Calculated properties

* FrGa3Cl8 (C2/m): r2SCAN+rVV10 m*_DOS (electrons) 3.6 m₀, electron effective density of states (Nc) at 300 K 1.7e+20 cm^-3, CB1–CB2 separation 0.08 eV, hole eff. mass 6.3 m₀, m*_DOS,h 12 m₀, effective DOS N_v (T = 300 K) 1.1e+21 cm^-3